Computed values

At the DFT-PBE level, LiAgClBr (P4/mmm) (-1.2% isotropic strain within the (100) plane) shows a calculated energy gap of 1.0 eV.